Relaxed structures from a DFT study of a free-standing (-111) film of 6 cation layers cut from monoclinic (P21/c) Hf0.5Zr0.5O2; Hf and Zr in alternate planes, 2×1 cell, bare, doped with 2 Y for Hf and 1 O vacancy per 88 Å² cell

They can include metastable forms, forms that only their symmetry keeps from distorting, and reference structures, such as a clean host or a free molecule. Many lattices were held, and may come from another functional. Learned potentials proposed many of the starting structures, and made any amorphous part.

A film (22 Hf, 95 O, 2 Y and 24 Zr atoms), relaxed in r2SCAN+rVV10:
143
Lattice="13.4523 0 0 3.2387 6.5365 0 0 0 32.4" pbc="T T F"
O 8.489 4.365 7.003
O 15.214 4.364 7.001
O 5.545 3.515 7.446
O 12.269 3.517 7.447
O 0.257 0.186 7.552
O 6.984 0.186 7.552
O 3.39 2.327 7.867
O 10.115 2.327 7.867
Zr 3.522 4.461 7.863
Zr 10.249 4.462 7.867
Hf 5.379 1.57 8.167
Hf 12.103 1.571 8.167
O 7.264 6.505 8.2
O 13.989 6.505 8.198
Zr 2.066 0.863 8.43
Zr 8.791 0.864 8.432
Hf 7.127 4.454 8.451
Hf 13.852 4.455 8.45
O 7.327 2.316 8.947
O 14.052 2.315 8.945
O 5.151 5.413 9.144
O 11.876 5.415 9.148
O 2.344 4.532 9.488
O 9.071 4.531 9.492
O 5.115 1.877 10.122
O 11.837 1.876 10.121
O 2.36 1.146 10.51
O 9.083 1.15 10.513
O 6.875 4.258 10.727
O 13.599 4.26 10.725
Zr 7.096 2.074 11.057
Zr 13.818 2.073 11.054
O 0.183 0.014 11.15
O 6.909 0.015 11.155
Hf 5.368 5.632 11.275
Hf 12.091 5.634 11.281
Zr 8.839 5 11.475
Zr 15.561 5.004 11.469
O 4.077 4.083 11.614
O 10.804 4.083 11.619
Hf 3.848 2.065 11.747
Hf 10.57 2.065 11.753
O 7.324 6.422 12.041
O 14.039 6.422 12.044
O 1.891 2.968 12.261
O 8.616 2.969 12.276
O 5.778 2.16 12.625
O 12.5 2.155 12.619
O 5.145 6.075 13.286
O 11.857 6.079 13.297
O 9.08 5.271 13.689
O 15.802 5.272 13.676
O 3.608 1.852 13.881
O 10.332 1.855 13.887
Zr 7.096 6.184 14.192
Zr 13.805 6.181 14.196
O 6.904 4.139 14.304
O 13.624 4.137 14.289
Hf 2.116 3.261 14.441
Hf 8.84 3.265 14.473
Zr 5.594 2.592 14.633
Zr 12.312 2.594 14.63
O 14.278 1.693 14.74
O 7.555 1.694 14.772
Hf 3.852 6.204 14.866
Hf 10.576 6.199 14.895
O 4.086 4.017 15.185
O 10.801 4.01 15.21
O 5.366 0.584 15.425
O 12.089 0.575 15.417
O 5.79 6.288 15.774
O 12.511 6.271 15.787
O 1.904 3.666 16.427
O 8.615 3.687 16.466
O 12.581 2.847 16.815
O 5.835 2.891 16.851
O 3.608 6.007 17.008
O 10.321 5.981 17.045
Zr 3.866 3.805 17.342
O 10.386 1.732 17.435
Zr 10.566 3.775 17.37
O 3.662 1.755 17.48
Hf 5.606 0.868 17.628
Hf 12.322 0.863 17.584
Zr 2.361 0.194 17.762
Zr 9.064 0.186 17.789
O 7.549 5.823 17.911
O 14.288 5.841 17.921
Hf 14.083 3.814 18.002
Hf 7.339 3.795 18.058
O 7.56 1.623 18.307
O 0.819 1.592 18.369
O 12.111 4.674 18.502
O 5.346 4.748 18.579
O 2.576 3.984 18.9
O 9.302 3.855 19.011
O 5.344 1.152 19.637
O 12.077 1.364 19.637
O 9.374 0.428 19.981
O 2.539 0.491 20.004
O 13.953 3.538 20.114
O 7.046 3.671 20.198
Zr 14.061 1.44 20.49
Y 7.381 1.396 20.563
Y 12.374 4.885 20.786
Hf 5.552 5.036 20.78
O 10.358 5.731 20.763
O 3.598 5.971 20.791
Zr 2.355 4.327 20.943
O 4.256 3.451 20.957
Zr 8.884 4.502 20.994
Hf 10.844 1.118 21.235
Zr 4.095 1.415 21.219
O 14.333 5.715 21.6
O 7.437 5.788 21.602
O 9.272 2.495 21.671
O 2.107 2.316 21.773
O 12.595 2.015 22.06
O 5.945 1.744 22.204
O 5.36 5.144 22.82
O 12.134 5.107 22.929
O 9.224 4.583 23.136
O 2.502 4.487 23.155
O 10.574 1.033 23.376
O 3.803 1.101 23.39
Hf 2.358 2.541 23.844
Hf 9.149 2.58 23.784
O 0.985 0.962 23.941
Zr 7.222 5.504 23.949
O 7.823 0.994 24.003
Zr 13.94 5.435 24.039
Zr 12.51 1.838 24.113
Zr 5.792 1.87 24.155
O 7.27 3.414 24.338
Hf 4.086 5.431 24.342
Hf 10.84 5.492 24.385
O 13.965 3.364 24.471
O 10.837 3.241 24.745
O 4.116 3.256 24.773
O 15.628 6.432 24.899
O 8.909 6.468 24.9
O 5.816 5.656 25.306
O 12.545 5.642 25.399

A film (22 Hf, 95 O, 2 Y and 24 Zr atoms), relaxed in r2SCAN+rVV10:
143
Lattice="13.4523 0 0 3.2387 6.5365 0 0 0 32.3" pbc="T T F"
O 8.491 4.36 6.993
O 15.217 4.359 6.99
O 5.548 3.509 7.436
O 12.273 3.51 7.436
O 0.262 0.178 7.54
O 6.987 0.179 7.542
O 3.394 2.317 7.848
O 10.119 2.317 7.847
Zr 3.526 4.454 7.851
Zr 10.252 4.454 7.855
Hf 5.383 1.563 8.158
Hf 12.107 1.563 8.155
O 7.271 6.497 8.202
O 13.995 6.497 8.197
Zr 2.07 0.857 8.419
Zr 8.794 0.858 8.421
Hf 7.13 4.446 8.442
Hf 13.856 4.447 8.44
O 7.33 2.308 8.937
O 14.056 2.308 8.933
O 5.154 5.405 9.133
O 11.879 5.407 9.136
O 2.351 4.516 9.478
O 9.078 4.515 9.483
O 5.118 1.877 10.112
O 11.84 1.877 10.107
O 2.364 1.143 10.499
O 9.086 1.145 10.5
O 6.879 4.253 10.717
O 13.604 4.253 10.714
Zr 7.099 2.068 11.048
Zr 13.823 2.068 11.042
O 0.185 0.008 11.13
O 6.911 0.009 11.135
Hf 5.372 5.628 11.263
Hf 12.095 5.628 11.266
Zr 8.841 4.995 11.463
Zr 15.567 4.997 11.457
O 4.083 4.079 11.608
O 10.81 4.079 11.614
Hf 3.852 2.061 11.738
Hf 10.573 2.061 11.738
O 7.326 6.418 12.029
O 14.045 6.417 12.026
O 1.897 2.962 12.251
O 8.619 2.964 12.263
O 12.504 2.144 12.606
O 5.783 2.15 12.618
O 5.144 6.083 13.272
O 11.86 6.088 13.278
O 9.082 5.268 13.672
O 15.81 5.27 13.66
O 3.613 1.852 13.874
O 10.333 1.852 13.872
Zr 7.098 6.181 14.18
Zr 13.816 6.18 14.175
O 6.906 4.135 14.289
O 13.628 4.136 14.252
Hf 2.12 3.263 14.432
Hf 8.843 3.26 14.461
Zr 5.596 2.59 14.627
Zr 12.313 2.6 14.61
O 14.283 1.7 14.747
O 7.562 1.69 14.773
Hf 3.855 6.206 14.853
Hf 10.578 6.191 14.871
O 4.087 4.018 15.18
O 10.8 4.01 15.191
O 5.373 0.577 15.409
O 12.096 0.582 15.385
O 12.519 6.242 15.767
O 5.791 6.286 15.756
O 1.897 3.709 16.412
O 8.625 3.691 16.454
O 5.836 2.893 16.836
O 12.57 2.883 16.803
O 3.61 6.014 17.004
O 10.333 5.974 17.031
Zr 3.857 3.809 17.34
O 10.381 1.735 17.398
Zr 10.566 3.781 17.367
O 3.678 1.76 17.456
Hf 5.611 0.865 17.609
Hf 12.34 0.879 17.562
Zr 2.367 0.203 17.745
Zr 9.065 0.2 17.748
O 7.555 5.821 17.885
O 14.285 5.855 17.925
Hf 7.332 3.798 18.039
Hf 14.076 3.818 17.993
O 0.894 1.648 18.307
O 7.562 1.624 18.286
O 12.098 4.679 18.581
O 5.339 4.753 18.557
O 2.543 3.937 18.907
O 9.299 3.837 18.996
O 12.197 1.436 19.52
O 5.354 1.104 19.626
O 9.331 0.385 19.931
O 2.546 0.494 19.978
O 13.852 3.617 20.152
O 7.037 3.674 20.165
Zr 14.083 1.449 20.457
Y 7.364 1.392 20.551
Hf 12.474 5.076 20.711
O 10.488 5.625 20.732
O 3.595 5.979 20.734
Hf 5.551 5.042 20.762
O 4.264 3.46 20.934
Zr 2.349 4.352 20.944
Zr 8.879 4.504 20.97
Y 10.886 1.297 21.204
Zr 4.088 1.424 21.206
O 14.279 5.694 21.578
O 7.446 5.795 21.564
O 9.092 2.54 21.688
O 2.125 2.328 21.752
O 12.804 1.918 22.128
O 5.934 1.743 22.172
O 12.117 5.052 22.726
O 5.363 5.207 22.801
O 2.55 4.521 23.105
O 9.216 4.614 23.097
O 3.816 1.105 23.371
O 10.598 1.096 23.441
Hf 2.38 2.564 23.833
Hf 9.139 2.599 23.773
O 7.822 0.995 23.908
Zr 7.237 5.515 23.939
Zr 13.997 5.482 23.915
O 1.063 0.997 24.123
Zr 5.81 1.867 24.13
Zr 12.559 1.862 24.12
O 7.271 3.415 24.334
Hf 10.852 5.482 24.269
O 13.994 3.424 24.396
Hf 4.113 5.445 24.353
O 10.85 3.322 24.699
O 4.129 3.269 24.755
O 15.659 6.408 24.855
O 8.94 6.471 24.872
O 12.566 5.658 25.238
O 5.858 5.616 25.31

A film (22 Hf, 95 O, 2 Y and 24 Zr atoms), relaxed in r2SCAN+rVV10:
143
Lattice="13.4523 0 0 3.2387 6.5365 0 0 0 32.3" pbc="T T F"
O 8.482 4.377 6.997
O 15.213 4.376 6.985
O 12.26 3.543 7.423
O 5.536 3.561 7.433
O 0.256 0.228 7.534
O 6.972 0.231 7.529
O 3.383 2.398 7.932
Zr 3.51 4.516 7.856
Zr 10.237 4.503 7.864
O 10.11 2.394 7.95
O 3.993 0.011 8.092
O 10.714 0.012 8.088
Hf 5.37 1.61 8.135
Hf 12.098 1.608 8.149
Zr 2.062 0.902 8.418
Zr 8.779 0.894 8.416
Hf 7.117 4.501 8.438
Hf 13.839 4.504 8.425
O 7.32 2.356 8.944
O 14.048 2.36 8.936
O 11.857 5.445 9.124
O 5.154 5.459 9.156
O 9.037 4.654 9.485
O 15.759 4.703 9.46
O 5.118 1.825 10.09
O 11.857 1.835 10.115
O 9.072 1.127 10.496
O 2.344 1.174 10.495
O 6.872 4.279 10.737
O 13.587 4.283 10.702
Zr 7.076 2.069 11.058
Zr 13.825 2.116 11.057
O 6.884 0.023 11.304
O 0.236 0.064 11.342
Hf 12.092 5.64 11.281
Hf 5.372 5.658 11.289
O 4.049 4.105 11.465
Zr 8.797 4.988 11.487
Zr 15.563 5.029 11.471
O 10.757 4.091 11.593
Hf 3.853 2.116 11.698
Hf 10.589 2.051 11.729
O 14.083 6.44 12.025
O 7.284 6.487 12.045
O 8.635 2.929 12.261
O 1.886 3.016 12.257
O 5.746 2.289 12.559
O 12.505 2.262 12.614
O 11.953 6.008 13.264
O 5.247 5.645 13.413
O 15.795 5.252 13.703
O 3.53 1.863 13.844
O 8.626 5.066 13.791
O 10.411 1.784 13.862
Zr 13.798 6.14 14.222
Zr 7.046 6.4 14.225
O 13.627 4.1 14.399
Zr 8.991 3.133 14.5
Hf 2.068 3.272 14.524
O 0.874 1.595 14.696
O 7.543 1.873 14.728
Zr 12.346 2.521 14.67
Y 5.522 2.684 14.695
Hf 3.831 6.117 14.947
Y 10.517 6.192 14.887
O 10.844 3.909 15.257
O 3.924 4.025 15.331
O 12.114 0.544 15.461
O 5.271 0.629 15.498
O 5.817 6.122 15.826
O 12.564 6.356 15.828
O 1.828 3.601 16.527
O 8.573 3.728 16.456
O 12.568 2.835 16.895
O 5.8 2.904 16.972
O 3.608 6 17.077
O 10.318 5.977 17.161
Zr 10.56 3.79 17.424
O 3.624 1.727 17.506
O 10.374 1.743 17.519
Zr 3.807 3.774 17.465
Hf 5.594 0.862 17.663
Hf 12.305 0.85 17.675
Zr 9.063 0.178 17.819
Zr 2.341 0.181 17.855
O 7.534 5.84 18.012
O 14.266 5.812 17.971
Hf 7.325 3.813 18.104
Hf 14.029 3.782 18.121
O 0.819 1.591 18.432
O 7.561 1.623 18.402
O 12.085 4.692 18.631
O 5.334 4.736 18.66
O 2.509 3.876 19.016
O 9.254 3.863 18.987
O 12.101 1.235 19.679
O 5.379 1.254 19.672
O 9.301 0.47 20.047
O 2.575 0.482 20.052
O 7.077 3.576 20.249
O 13.793 3.565 20.27
Zr 7.328 1.378 20.538
Zr 14.049 1.373 20.565
O 3.633 5.881 20.686
O 10.36 5.881 20.662
Hf 5.582 4.981 20.826
Hf 12.304 4.98 20.824
Zr 2.312 4.355 21.04
Zr 9.043 4.355 21.015
O 4.285 3.41 21.118
O 11.007 3.407 21.109
Hf 4.091 1.368 21.26
Hf 10.806 1.364 21.259
O 7.515 5.735 21.575
O 14.24 5.734 21.58
O 2.108 2.29 21.816
O 8.831 2.29 21.803
O 6.041 1.554 22.18
O 12.757 1.555 22.19
O 5.319 5.383 22.814
O 12.044 5.377 22.808
O 2.545 4.554 23.167
O 9.271 4.554 23.151
O 3.84 1.131 23.369
O 10.558 1.13 23.369
Hf 2.381 2.564 23.864
Hf 9.104 2.567 23.852
Zr 7.253 5.51 23.902
Zr 13.976 5.51 23.907
Zr 5.803 1.854 24.158
Zr 12.524 1.856 24.165
O 7.187 3.437 24.165
O 13.913 3.436 24.169
O 1.082 1.057 24.377
O 7.808 1.057 24.367
Hf 4.128 5.484 24.408
Hf 10.849 5.483 24.4
O 4.138 3.276 24.772
O 10.858 3.278 24.768
O 8.894 6.436 24.88
O 15.616 6.44 24.885
O 5.892 5.573 25.315
O 12.611 5.572 25.314

A film (22 Hf, 95 O, 2 Y and 24 Zr atoms), relaxed in r2SCAN+rVV10:
143
Lattice="13.4523 0 0 3.2387 6.5365 0 0 0 32.4" pbc="T T F"
O 15.278 4.365 7.012
O 8.491 4.367 7.077
O 5.57 3.548 7.519
O 12.304 3.537 7.487
O 0.288 0.206 7.602
O 7.009 0.232 7.578
O 10.148 2.38 7.896
Zr 3.573 4.5 7.933
Zr 10.245 4.503 7.893
O 3.423 2.375 8.005
Hf 5.398 1.592 8.225
Hf 12.139 1.597 8.217
O 7.274 6.531 8.183
O 13.999 6.534 8.195
Zr 8.822 0.945 8.427
Hf 13.926 4.466 8.435
Zr 2.091 0.885 8.497
Hf 7.133 4.497 8.548
O 14.072 2.326 8.992
O 7.346 2.359 9.006
O 11.893 5.452 9.142
O 5.188 5.438 9.202
O 2.351 4.617 9.518
O 9.143 4.667 9.573
O 5.179 1.755 10.198
O 11.838 1.879 10.173
O 9.094 1.173 10.484
O 2.365 1.136 10.576
O 13.634 4.237 10.715
O 6.905 4.289 10.78
Zr 7.115 2.099 11.133
Zr 13.82 2.062 11.129
Hf 12.129 5.605 11.113
O 0.179 0.007 11.214
Hf 5.37 5.642 11.361
O 7.075 0.046 11.579
O 4.061 4.083 11.565
Zr 8.866 5.029 11.605
Zr 15.553 4.996 11.55
Hf 3.862 2.074 11.818
Hf 10.58 2.064 11.831
O 10.901 4.123 11.77
O 7.344 6.436 12.114
O 13.799 6.38 12.136
O 1.899 2.977 12.289
O 8.658 2.995 12.277
O 12.494 2.055 12.685
O 5.77 2.295 12.657
O 5.153 6.045 13.364
O 8.995 5.2 13.741
O 15.898 5.261 13.711
O 3.627 1.868 13.915
O 10.333 1.905 13.93
O 13.581 4.097 14.275
Zr 7.074 6.181 14.294
Y 13.939 6.24 14.408
O 6.875 4.157 14.475
Hf 8.818 3.248 14.585
Zr 2.115 3.261 14.551
O 7.535 1.705 14.661
Zr 5.593 2.588 14.726
Zr 12.343 2.604 14.737
O 0.872 1.68 14.789
Hf 3.885 6.189 15
Y 10.46 6.156 15.103
O 4.094 4.005 15.325
O 10.801 3.921 15.354
O 5.267 0.619 15.565
O 12.237 0.619 15.587
O 5.79 6.317 15.883
O 12.47 6.309 15.946
O 1.88 3.698 16.539
O 8.616 3.629 16.569
O 5.848 2.851 16.957
O 12.597 2.869 16.961
O 3.639 5.97 17.166
O 10.274 5.955 17.299
Zr 3.856 3.779 17.485
Zr 10.588 3.756 17.508
O 3.643 1.743 17.626
O 10.418 1.724 17.62
Hf 5.583 0.859 17.769
Hf 12.355 0.855 17.75
Zr 2.357 0.17 17.912
Zr 9.08 0.168 17.908
O 7.535 5.813 18.029
O 14.296 5.82 18.025
Hf 7.341 3.781 18.179
Hf 14.075 3.801 18.177
O 0.852 1.601 18.487
O 7.572 1.611 18.491
O 5.371 4.689 18.707
O 12.12 4.693 18.713
O 2.548 3.89 19.054
O 9.264 3.86 19.071
O 5.4 1.218 19.763
O 12.139 1.222 19.761
O 2.6 0.459 20.125
O 9.328 0.461 20.138
O 7.095 3.559 20.326
O 13.835 3.559 20.325
Zr 7.356 1.364 20.628
Zr 14.079 1.364 20.631
O 3.665 5.868 20.751
O 10.392 5.869 20.756
Hf 5.606 4.963 20.897
Hf 12.337 4.966 20.898
Zr 2.345 4.34 21.092
Zr 9.07 4.341 21.091
O 4.306 3.391 21.175
O 11.037 3.393 21.175
Hf 4.108 1.349 21.343
Hf 10.839 1.352 21.337
O 7.542 5.718 21.651
O 14.273 5.718 21.651
O 2.135 2.276 21.885
O 8.859 2.282 21.884
O 6.062 1.551 22.261
O 12.793 1.55 22.263
O 5.351 5.35 22.885
O 12.079 5.349 22.887
O 2.574 4.538 23.23
O 9.3 4.538 23.233
O 3.864 1.114 23.447
O 10.591 1.115 23.443
Hf 2.408 2.553 23.935
Hf 9.135 2.553 23.933
Zr 7.282 5.491 23.98
Zr 14.007 5.492 23.979
Zr 5.832 1.838 24.238
Zr 12.557 1.839 24.24
O 7.22 3.42 24.259
O 13.947 3.421 24.26
O 1.111 1.037 24.435
O 7.837 1.037 24.431
Hf 4.154 5.466 24.476
Hf 10.881 5.466 24.476
O 4.163 3.261 24.847
O 10.891 3.26 24.846
O 8.921 6.423 24.958
O 15.647 6.423 24.958
O 5.916 5.56 25.387
O 12.643 5.561 25.388

A film (22 Hf, 95 O, 2 Y and 24 Zr atoms), relaxed in r2SCAN+rVV10:
143
Lattice="13.4523 0 0 3.2387 6.5365 0 0 0 32.3" pbc="T T F"
O 8.522 4.368 6.998
O 15.257 4.368 6.997
O 5.58 3.52 7.444
O 12.311 3.516 7.439
O 0.301 0.184 7.548
O 7.02 0.187 7.545
O 10.156 2.323 7.844
O 3.429 2.323 7.855
Zr 3.565 4.462 7.861
Zr 10.284 4.46 7.856
Hf 5.415 1.572 8.166
Hf 12.146 1.57 8.158
O 7.306 6.504 8.213
O 14.032 6.506 8.205
Zr 2.106 0.864 8.432
Zr 8.829 0.868 8.419
Hf 13.894 4.454 8.442
Hf 7.164 4.454 8.451
O 7.36 2.315 8.94
O 14.095 2.316 8.939
O 5.189 5.414 9.15
O 11.915 5.416 9.131
O 2.389 4.523 9.488
O 9.113 4.515 9.484
O 5.145 1.888 10.121
O 11.882 1.887 10.11
O 2.397 1.154 10.513
O 9.121 1.155 10.497
O 6.913 4.26 10.723
O 13.641 4.26 10.715
O 0.223 0.017 11.141
O 6.945 0.015 11.13
Zr 7.125 2.074 11.052
Zr 13.863 2.078 11.051
Hf 5.404 5.637 11.28
Hf 12.135 5.635 11.252
Zr 8.873 5.005 11.465
Zr 15.605 5.005 11.464
O 4.12 4.088 11.63
O 10.847 4.088 11.606
Hf 10.611 2.073 11.732
Hf 3.881 2.067 11.758
O 7.351 6.422 12.04
O 14.09 6.432 12.014
O 1.927 2.978 12.268
O 8.654 2.966 12.263
O 5.813 2.144 12.622
O 12.543 2.156 12.615
O 5.166 6.11 13.297
O 11.914 6.096 13.261
O 9.131 5.254 13.648
O 15.835 5.3 13.681
O 3.631 1.847 13.889
O 10.374 1.878 13.863
O 6.932 4.132 14.245
Zr 7.115 6.175 14.193
Zr 13.873 6.207 14.17
O 13.657 4.157 14.28
Hf 8.871 3.276 14.434
Hf 2.152 3.278 14.464
Zr 5.612 2.595 14.633
Zr 12.358 2.608 14.617
O 0.861 1.699 14.77
O 7.607 1.713 14.778
Hf 10.637 6.22 14.827
Hf 3.887 6.201 14.882
O 4.11 4.029 15.135
O 10.82 4.012 15.213
O 5.422 0.545 15.328
O 12.108 0.618 15.422
O 5.845 6.232 15.839
O 12.602 6.352 15.751
O 1.872 3.641 16.446
O 8.598 3.827 16.452
O 5.927 2.841 16.818
O 12.55 2.91 16.844
O 10.509 5.986 16.944
O 3.591 6.091 17.04
Zr 10.599 3.885 17.348
Y 3.922 3.807 17.4
O 3.655 1.581 17.528
Y 5.678 0.775 17.609
Hf 12.317 0.94 17.62
O 10.357 1.855 17.586
Zr 9.139 0.197 17.76
Zr 2.21 0.328 17.795
O 14.286 5.894 17.874
Hf 7.382 3.603 18.066
Zr 14.095 3.861 18.051
O 7.673 1.627 18.447
O 14.232 1.672 18.415
O 5.821 4.934 18.509
O 12.102 4.758 18.605
O 9.142 4.421 18.844
O 2.481 3.957 19.013
O 5.445 1.139 19.742
O 12.136 1.17 19.667
O 2.594 0.537 20.028
O 9.332 0.446 20.052
O 7.139 3.524 20.236
O 13.798 3.571 20.262
Zr 7.346 1.346 20.599
Zr 14.066 1.411 20.557
O 3.718 5.895 20.665
Hf 5.655 5.01 20.787
Hf 12.34 4.973 20.807
O 10.42 5.886 20.834
O 4.343 3.422 20.944
O 10.975 3.386 20.891
Zr 2.35 4.369 20.99
Zr 9.066 4.353 20.991
Hf 10.835 1.349 21.234
Hf 4.128 1.395 21.245
O 7.546 5.738 21.547
O 14.286 5.734 21.576
O 2.156 2.331 21.801
O 8.879 2.293 21.802
O 6.055 1.647 22.205
O 12.771 1.628 22.167
O 12.121 5.204 22.819
O 5.385 5.279 22.791
O 9.298 4.53 23.131
O 2.592 4.544 23.157
O 3.871 1.112 23.356
O 10.598 1.11 23.355
Hf 9.139 2.549 23.85
Hf 2.422 2.56 23.851
Zr 7.292 5.485 23.897
Zr 14.022 5.481 23.904
O 1.113 1.016 24.248
Zr 5.837 1.839 24.178
Zr 12.564 1.841 24.157
O 7.842 1.004 24.26
O 7.252 3.414 24.261
O 13.982 3.414 24.261
Hf 10.893 5.447 24.383
Hf 4.166 5.465 24.373
O 4.178 3.257 24.77
O 10.889 3.255 24.772
O 8.932 6.414 24.877
O 15.661 6.435 24.879
O 5.921 5.586 25.295
O 12.645 5.587 25.303

A film (22 Hf, 95 O, 2 Y and 24 Zr atoms), relaxed in r2SCAN+rVV10:
143
Lattice="13.4523 0 0 3.2387 6.5365 0 0 0 32.3" pbc="T T F"
O 8.505 4.378 6.985
O 15.231 4.379 6.985
O 5.561 3.532 7.435
O 12.287 3.535 7.435
O 0.273 0.214 7.538
O 7 0.21 7.541
O 3.407 2.357 7.877
O 10.132 2.356 7.878
Zr 3.537 4.486 7.851
Zr 10.264 4.485 7.852
Hf 5.394 1.591 8.162
Hf 12.12 1.592 8.159
O 7.274 6.528 8.166
O 13.999 6.527 8.162
Zr 2.081 0.888 8.419
Zr 8.808 0.885 8.42
Hf 7.145 4.477 8.433
Hf 13.871 4.479 8.435
O 7.342 2.336 8.943
O 14.071 2.339 8.942
O 5.166 5.437 9.125
O 11.894 5.434 9.134
O 2.355 4.579 9.471
O 9.08 4.578 9.471
O 5.131 1.874 10.122
O 11.86 1.875 10.116
O 2.378 1.163 10.503
O 9.101 1.158 10.5
O 6.89 4.274 10.713
O 13.622 4.277 10.717
Zr 7.106 2.086 11.051
Zr 13.837 2.091 11.051
O 0.2 0.038 11.168
O 6.929 0.035 11.177
Hf 5.387 5.645 11.253
Hf 12.113 5.647 11.263
Zr 8.853 5.011 11.464
Zr 15.583 5.014 11.464
O 4.089 4.09 11.57
O 10.811 4.097 11.571
Hf 10.587 2.083 11.742
Hf 3.863 2.076 11.751
O 7.342 6.434 12.042
O 14.069 6.439 12.038
O 1.911 2.982 12.275
O 8.624 2.974 12.255
O 5.787 2.202 12.632
O 12.513 2.24 12.609
O 5.164 6.038 13.259
O 11.9 6.046 13.286
O 9.095 5.236 13.669
O 15.819 5.273 13.671
O 3.631 1.857 13.894
O 10.349 1.857 13.868
Zr 7.099 6.159 14.198
Zr 13.85 6.203 14.198
O 6.9 4.124 14.42
Hf 2.147 3.266 14.475
Hf 8.868 3.252 14.467
O 13.695 4.165 14.457
O 14.288 1.698 14.649
Zr 5.58 2.561 14.65
Zr 12.343 2.599 14.634
O 7.54 1.687 14.782
Hf 3.887 6.229 14.831
Hf 10.621 6.168 14.86
O 10.868 4.014 15.18
O 4.079 4.058 15.201
O 5.407 0.525 15.411
O 12.114 0.606 15.41
O 5.79 6.364 15.723
O 12.551 6.348 15.776
O 8.73 3.631 16.423
O 2.021 3.273 16.558
O 12.584 2.853 16.86
O 5.41 2.66 16.957
O 10.441 5.914 17.011
O 3.556 5.994 16.996
Zr 10.585 3.743 17.395
Zr 3.833 4.003 17.396
O 10.416 1.698 17.543
Zr 5.785 0.723 17.641
Hf 12.312 0.866 17.667
Zr 9.139 0.116 17.81
Y 2.313 0.281 17.836
O 14.355 5.734 17.867
O 7.573 6.014 17.903
Hf 14.072 3.721 18.111
Y 7.305 3.795 18.053
O 7.636 1.51 18.397
O 14.165 1.623 18.473
O 12.142 4.681 18.619
O 5.302 4.769 18.655
O 2.601 3.708 18.977
O 9.351 3.947 18.985
O 5.39 1.305 19.624
O 12.084 1.186 19.689
O 9.347 0.446 20.043
O 2.577 0.52 20.113
O 13.849 3.585 20.236
O 7.107 3.562 20.322
Zr 7.357 1.381 20.547
Zr 14.051 1.368 20.594
O 3.638 5.871 20.642
O 10.391 5.887 20.657
Hf 5.617 4.99 20.813
Hf 12.327 4.976 20.827
Zr 2.348 4.348 21.044
Zr 9.069 4.346 21.004
O 11.046 3.397 21.119
O 4.315 3.425 21.154
Hf 10.821 1.35 21.272
Hf 4.119 1.382 21.25
O 14.264 5.718 21.599
O 7.556 5.754 21.554
O 2.115 2.314 21.83
O 8.871 2.27 21.803
O 6.071 1.524 22.174
O 12.779 1.55 22.205
O 5.339 5.423 22.794
O 12.063 5.393 22.808
O 9.299 4.556 23.148
O 2.575 4.564 23.158
O 3.863 1.145 23.36
O 10.584 1.131 23.388
Hf 2.405 2.573 23.866
Hf 9.128 2.572 23.854
Zr 7.283 5.52 23.874
Zr 13.998 5.514 23.913
Zr 5.824 1.862 24.147
O 7.203 3.444 24.118
Zr 12.545 1.861 24.184
O 13.935 3.443 24.169
O 1.107 1.069 24.394
O 7.831 1.07 24.384
Hf 4.161 5.495 24.399
Hf 10.869 5.492 24.399
O 4.166 3.287 24.766
O 10.88 3.284 24.775
O 8.914 6.443 24.869
O 15.644 6.44 24.89
O 5.928 5.572 25.295
O 12.629 5.574 25.315
